Calculated properties

| Formula | Space group | System | Functional | Remark | Result |
|---|---|---|---|---|---|
| P42/nmc-phase Hf₀.₅Zr₀.₅O₂ whose cation sites are 6.25% Sr and whose O sites are 3.12% vacant, the vacancies compensating the dopant | - | polar-phase (111) in-plane lattice, ε_∥ = +2%, this phase in its lowest-energy epitaxial orientation, single quasirandom Hf₁₅Zr₁₅Sr₂O₆₂ supercell | HSE06 on r2SCAN+rVV10 geometries | the same calculation in r2SCAN+rVV10 missed its lab check; the tetragonal cell is distorted, and is tetragonal only on average | energy relative to the polar orthorhombic Pca2_1 film -17.7 meV per formula unit |
| Al(acac)(CH₃)₂ adsorbate on the (111) facet of copper | - | acac: acetylacetonate | r2SCAN+rVV10//rev-vdW-DF2 | the same calculation in rev-vdW-DF2 missed its lab check on binding energies | Gibbs adsorption energy within the harmonic approximation at 200 °C and 10 Pa 0.34 eV; Gibbs adsorption energy within the harmonic approximation at 300 °C and 10 Pa 0.60 eV; Gibbs adsorption energy within the harmonic approximation at 400 °C and 10 Pa 0.85 eV |
| SiO₂ (amorphous, free surface OH: 1.4 nm⁻²) | - | etch step (*O)3SiF + HF(g) + H2O(g) → (*O)2SiF2 + *OH + H2O(g) (HF breaking the Si-O back bond, with H2O as the proton's relay), Si center, neighbors before reaction F (1.58 Å), O (1.63 Å), O (1.63 Å) and O (1.65 Å), scission of the 1.65 Å bond, 1.45 nm² cell | rev-vdW-DF2//r2SCAN+rVV10 | r2SCAN+rVV10 missed its lab check on barriers; a barrierless path may exist; a lower path may exist; one patch of a glass that a learned potential made; one site of one small amorphous model; other bonds change too; the saddle covers only part of the step; the surface is metastable, as it has a lower form | intrinsic activation barrier (referenced to the adsorbed reactants) 0.98 eV; transition state energy E_TS referenced to the free reactants -0.09 eV; reverse barrier from the adsorbed products 2.17 eV |
| 3C-SiC | F4̄3m | Pt replacing Si, 3C polytype, charge +1, spin 1/2, about C1 symmetry, nucleus: Si with 4 C at 1.88 Å, 3.15 Å from the atom with the most spin | PBEsol on HSE06 geometries | - | Voronoi spin population of the atom 0.018 electrons |
| single Mn adatom on the Hf(0001) surface | - | - | RPBE | the same calculation in r2SCAN+rVV10 missed its lab check on barriers; the adatom is metastable, as it's lower once it enters or rearranges the surface; the slab's magnetism may be an artefact | hopping diffusion barrier E_hop along the lowest-barrier direction 0.079 eV |
| amorphous In-Zn oxide (In:Zn = 1:2) | - | In atom (bonded to 5 O; 3.20 Å from the defect) at an O vacancy holding two H (charge 0; as two H on metals; the missing O was bonded to 1 In and 3 Zn; nearest metals Zn at 1.8 Å, In at 1.8 Å, Zn at 2.2 Å, Zn at 2.7 Å and In at 3.2 Å) | LAK on r2SCAN geometries | such values missed their lab check, which had only other elements; a learned potential made the glass | C_Q (e²qQ/h) of ¹¹⁵In 265 MHz |
| amorphous In-Ga oxide (In:Ga = 2:1) | - | O atom (bonded to 4 In; 3.00 Å from the defect) at interstitial H (charge -1; as H on metal; nearest metals Ga at 1.5 Å, In at 2.5 Å, Ga at 2.6 Å, Ga at 3.1 Å and In at 3.4 Å) | r2SCAN | such values missed their lab check; a learned potential made the glass; usually not the lowest form at this charge; includes a lasting rearrangement of the glass | oxygen-17 quadrupolar coupling C_Q 3.14 MHz; asymmetry parameter of the nuclear quadrupole interaction 0.01 |
| a free-standing (101) film of 8 cation layers cut from tetragonal (P42/nmc) HfO2 | - | indexed on a 3.6 × 3.6 × 5.2 Å cell, with 4 H2O taken up on each face per 45 Å² cell | r2SCAN+rVV10 | not checked against measurements; it may have no barrier to the lower form; sensitive to the arrangement of H; only metastable; the k-mesh can miss a band edge | IP (average of both sides) 5.74 eV; E_ea averaged over the two sides 1.03 eV; calculated band gap (counting any surface states) 4.70 eV |
| Ga-doped MgZnO₂ (Pmc2₁) with 3.12% of the Mg sites replaced by Ga (6.6×10²⁰ cm⁻³) | - | neutral dopants arranged periodically in an ordered alloy, fixed undoped r2SCAN cell, without spin-orbit interaction | r2SCAN | not checked against measurements | folding-corrected band slope dE/dk at the Fermi surface relative to the undoped band's 0.99; unfolded spectral weight at the Fermi level 95 %; projection of the band onto Ga atoms at the Fermi surface 2.8 %; fraction of the band on the replaced host atom prior to doping, at the Fermi surface 0.3 % |
| amorphous InGaZnO4 | - | O atom (neighbours Ga at 1.83 Å (which has 4 O), Zn at 1.93 Å (4 O), Zn at 1.98 Å (5 O); 3.64 Å from the defect) at an O vacancy with one H 4.0 Å away (charge -1; as H on metal; the missing O was bonded to 1 In, 1 Ga and 1 Zn; the metals nearest to the vacant site are Ga at 1.4 Å, In at 1.7 Å, Zn at 2.2 Å, Zn at 3.3 Å and In at 3.5 Å) | HSE06 ΔSCF on r2SCAN geometries | not checked against measurements; a learned potential made the glass; metals trap two of the electrons, and in HSE06 such forms are almost never as stable as charge +1; without the cell's charged background, about 0.2 eV higher per unit of positive charge | XPS chemical shift ΔE_b of the O 1s level relative to its mean in the defect-free film -0.26 eV |
| HfZrO₄ | Pc | interstitial O next to Ta replacing Hf, chemically ordered alloy, most stable configuration at every charge state | r2SCAN | not checked against measurements | relaxation volume in charge state +1 with the Fermi level at the valence band maximum 2.9 Å3; ΔV_rel (q = +1, E_F = E_C) 5.0 Å3; strain derivative of the defect formation energy, dE_f/dε, for biaxial tension in the (001) plane, q = +1, E_F at the VBM 30 meV/%; strain derivative of the defect formation energy under uniaxial tension along [100], charge state +1, Fermi level at the VBM -27 meV/% |
| reaction SiH₃CH₃* → CH₃* + SiH₃* on Si-terminated C54-TiSi₂(111) precovered with 8.8 Br per nm² | - | slab cell with a surface area of 1.36 nm² | r2SCAN+rVV10//rev-vdW-DF2 | the same calculation in rev-vdW-DF2 missed its lab check on clean surfaces' barriers; the surface itself rearranges; an adsorbed state may be short-lived; the layer has a lower arrangement that the search missed; the search may have missed a lower arrangement of the layer; may include a further rebuilding of the surface; the layer is metastable; only an estimate, as no saddle converged | intrinsic activation energy of the surface step, from the adsorbed reactant 2.37 eV |
| a-In–Ga–Zn–O with cation ratio In:Ga:Zn = 3:2:1 | - | O atom (neighbours Ga at 1.90 Å (which has 4 O), In at 2.28 Å (5 O), In at 2.34 Å (6 O), In at 2.35 Å (5 O); 2.48 Å from the defect) at an O vacancy (charge 0; the missing O was bonded to 4 In; nearest metals In at 1.7 Å, In at 2.1 Å, In at 2.1 Å, In at 2.3 Å and Ga at 3.3 Å) | r2SCAN | such values missed their lab check; a learned potential made the glass | oxygen-17 quadrupolar coupling C_Q -1.98 MHz; asymmetry parameter of the nuclear quadrupole interaction 0.32 |
| hexagonal La₂O₃ | P3̄m1 | Ni replacing La, charge +1, spin 2, about Cs symmetry, nucleus: Ni with 4 O at 1.86 to 1.93 Å, part of the defect and with the most spin | PBEsol on HSE06 geometries | transition-metal guests' couplings missed their lab check; a lower, rearranged state exists; much of the isotropic part may be the PAW potential's error; the orbital term is left out, and may be large | Fermi contact term for ⁶¹Ni 28.3 MHz |
| rutile SnO2 | P42/mnm | Co on Sn's site, charge +1, spin 1, about C2v symmetry, nucleus: O with 1 Co at 1.91 Å and 2 Sn at 2.09 to 2.11 Å, 1.91 Å from the atom with the most spin, mean of 4 alike | HSE06 | the ground state is unsure | principal component of A(¹⁷O) with the smallest absolute value -0.75 MHz; ¹⁷O A-tensor eigenvalue of intermediate magnitude 7.43 MHz; ¹⁷O principal hyperfine coupling constant (largest in magnitude) -18.1 MHz; core-polarization contribution to the ¹⁷O isotropic hyperfine coupling constant 2.03 MHz |
| baddeleyite (ZrO₂) | - | Sr replacing Zr next to N replacing O, charge +2, spin 1/2, on the O site with 3 Zr at a mean 2.09 Å, about C1 symmetry, nucleus: O with 1 N at 1.36 Å and 3 Zr at 2.26 to 2.42 Å, 1.36 Å from the atom with the most spin | PBEsol on HSE06 geometries | - | isotropic hyperfine interaction with the oxygen-17 nucleus -5.95 MHz; electron–nuclear dipolar coupling constant T for ¹⁷O (A∥ = A_iso + 2T) -21.9 MHz; electric quadrupole interaction constant eQV_zz/h of O-17 -11.4 MHz; Voronoi spin population of the atom 0.124 electrons |